First-principles data

Crystal	Space group	System	Theory	Density of electronic states g(E) within roughly 0.2 eV on either side of the Fermi level [states/eV per atom]
HfZrSe2Te2	P2/m	sheet, 2 layers	rev-vdW-DF2	0.122